Computed values

Within PBE, the (0001) surface of Fe2O3 in R-3c (4.4 Å film) is found to have a N(E) within ~0.2 eV of E_F of 1.118 states/eV per atom, a spin polarization near the Fermi level of -22.33 % and a maximum local spin moment of 3.351 μB.
Within PET-MAD-S 1.6 (machine-learned potential), the trigonal ordered CdS₀.₅Se₀.₅ (112̄0) surface in P3m1, #156 (4.2 Å film) is found to have a specific surface energy of 0.3 J/m^2.
cubic Li-Pd-Sn compound LiPd₂Sn in Fm3̄m, #225 was studied in PBEsol, where its N(E) within ~0.4 eV of E_F equals 0.414 states/eV per atom.
Within WC, the (0001) surface of Li3Ga2 in R-3m (18.4 Å film) is found to have a N(E) within ~0.2 eV of E_F of 0.359 states/eV per atom.
Mg replacing Hg in rhombohedral lithium actinium mercury germanide LiAc₄HgGe₂ in R3̄m, #166 (1 in 4) was studied in PET-OMat-S (machine-learned potential), where its substitution energy equals 1.0 eV.
Within PBE+D3(BJ), a sheet of In2SeS in P-3m1 (2 layers) is found to have a mean nearest-neighbor separation of 2.593 angstrom, an out-of-plane distance between the outermost atoms of 13.59 angstrom and an average interlayer spacing of 8.404 angstrom.
Within PBE+D3(BJ), a sheet of ordered PtSe₁.₅Te₀.₅ is found to have a lattice constant a of 3.816 angstrom, a lattice constant b of 6.602 angstrom, a mean nearest-neighbor separation of 2.562 angstrom, an out-of-plane distance between the outermost atoms of 7.688 angstrom and a mean Se–neighbor distance (3 nearest neighbors) of 2.552 angstrom.
Within LDA, the (010) surface of Si2CGe in Cm (5.1 Å film) (remark: doubtful: it includes the strain energy of another functional's geometry) is found to have a specific surface energy of 1.4 J/m^2.
Within rev-vdW-DF2, a sheet of orthorhombic GeSe (4 layers) is found to have a mean nearest-neighbor separation of 2.573 angstrom, an out-of-plane distance between the outermost atoms of 19.18 angstrom and an average interlayer spacing of 5.519 angstrom.
Within PBE, the trigonal ordered In₀.₅Ga₀.₅As₀.₅Sb₀.₅ (112̄0) surface in P3m1, #156 (6.5 Å film) is found to have a mean nearest-neighbor separation of 2.600 angstrom, a slab thickness d between the centres of the outermost atoms of 5.188 angstrom and a minimum interatomic distance of 2.489 angstrom.
The neutral C vacancy (next to 4 Si) in trigonal ordered Sn₀.₅Si₀.₅C in P3m1, #156 (32-atom cell, from the pure elements) was studied in PBEsol, where its defect formation enthalpy ΔH_f equals 2.8 eV.
Within PW91, a (0001) film of Al3Ni2 (about 10 Å thick) is found to have a work function φ of 3.9 eV.
Within PBEsol, the cubic ordered Sn₀.₅Ge₀.₅ (110) surface in F4̄3m, #216 (11.0 Å film, hydrogen-capped) (remark: doubtful: it includes the strain energy of another functional's geometry) is found to have an excess energy per unit surface area vs. the bulk and free H₂ molecules of 0.432 J/m^2.
Within r²SCAN, Zn substituting for Cu (next to 4 Co, 4 Cu and 4 Fe) in Fe2Co3Cu3 in P4mm (16.7% Zn) is found to have a N(E) within ~0.4 eV of E_F of 0.670 states/eV per atom, a spin polarization near the Fermi level of -58.71 %, a cell spin magnetic moment of 21.73 μB and a maximum local spin moment of 2.912 μB.
TaZrTe2S2 in P2/m was studied in PBEsol, where its N(E) within ~0.4 eV of E_F equals 0.472 states/eV per atom.
The neutral N vacancy (next to 6 W) in hexagonal vanadium tungsten nitride VW₂N₃ in P6̄m2, #187 (24-atom cell, from the pure elements) was studied in PBEsol, where its defect formation enthalpy ΔH_f equals 0.7 eV.